The (100) facet of FeCo6In3 [P21/m, No. 11] was studied in RPBE, where its adsorption energy of whole CO2 in RPBE equals -0.56 eV.
The (100) facet of RbZn11 [I41/amd, No. 141] was studied in RPBE, where its adsorption energy of whole CO2 in RPBE equals -0.24 eV.
Within RPBE, the (210) facet of YZn11 [I41/amd, No. 141] is found to have an adsorption energy of whole CO2 in RPBE of -0.28 eV.
The (101) facet of CaRhCu [Imma, No. 74] was studied in RPBE, where its adsorption energy of whole CO2 in RPBE equals -1.54 eV.
The (001) surface of Eu2TiO4 [I4/mmm] was studied in RPBE, where its adsorption energy of whole CO2 in RPBE equals -1.05 eV.